First-principles data

We ran DFT (LDA) on the (100) face of Sr₂In₃Bi₂ (#12) (5.6 Å thick) (remark: doubtful) and found that its work function is 3.28 eV.